With RPBE, we obtain for the neutral gold vacancy (next to 12 Au) in AgAu7 in Fm-3m (32-atom cell, Ag-rich) (remark: doubtful: it includes the strain energy of another functional's geometry) an energy of formation of 0.02 eV.